gadolinium cobalt germanide (GdCoGe3) in I4mm, constrained to the LaCoGe3 lattice by HSE06 hybrid DFT => calculated bandgap 0.00 eV
Fe2Ge3Nb2Sc2Si in Cm, +1.5% (100) biaxial strain, out-of-plane dimension fixed by DFT (PBEsol) => calculated bandgap 0.00 eV